Computed values

When NiAg7 in I4/mmm is calculated with optB86b-vdW, the E_form is 0.1 eV/atom.

We ran r2SCAN+D3(BJ) on CsRbCa2Bi2 in P4mm (remark: doubtful: it includes the strain energy of another functional's geometry) and found that its E_form is -0.9 eV/atom.

We ran LDA on YSc2Al3N6 in Cm (remark: doubtful: it includes the strain energy of another functional's geometry) and found that its E_form is -1.9 eV/atom.

When Al₂Hf₅N₃ in R3̄m is calculated with HSE (remark: doubtful: it includes the strain energy of another functional's geometry), the E_form is -1.3 eV/atom.

When Al₃As₆Bi₂Ga₄In in Cm is calculated with PET-OMAD-S (machine-learned potential), the E_form is -0.2 eV/atom.

We ran r²SCAN on AgCo₉Cu₂ in P1̄ (P1̄ configuration, 67% heteroatomic pairs) (remark: doubtful: it includes the strain energy of another functional's geometry) and found that its E_form is 0.2 eV/atom.

When Co₂Fe₂Sn in R3̄m is calculated with LDA, the E_form is 0.0 eV/atom.

When Al₈Ga₄NiPtY₂ in I4/mmm is calculated with GGA-PBEsol, the E_form is -0.6 eV/atom.

Experiment gives SeSn (Pnma) a formation enthalpy of -88.7 kJ/mol, or -0.45966 eV/atom. We ran rSCAN on SeSn in Pm3̄m and found that its E_form is -0.1 eV/atom.

We ran r2SCAN+SOC on As₃MoPRe in Cm (remark: doubtful: it includes the strain energy of another functional's geometry) and found that its E_form is -0.2 eV/atom.

When Ag₂AuRbSe₂ in C2/m is calculated with HSE, the E_form is -0.5 eV/atom.

We ran r²SCAN on Ag₂O₄U in Cmmm and found that its E_form is -1.8 eV/atom.